| crystal | space group | method | formation energy per atom [eV atom⁻¹] |
|---|---|---|---|
| CuAlI4 | P-42c | r2SCAN+rVV10 | -0.58 |
| Tl3Cu6Mg16Al7Se32 | P-42m | r2SCAN | -1.02 |
| Ni2FeTe4 | C2/m | r2SCAN | -0.13 |
| HfNiPd2 | P63/mmc | r2SCAN | -0.71 |
| La7Cu8RhO16 | C2/m | r2SCANh | -2.28 |
| ZnCN2 | I-4m2 | r2SCAN | -0.14 |
| LiSrAs | P-6m2 | r2SCAN | -1.17 |
| MoSn15Ge16Si31As | P1 | r2SCANh | 0.13 |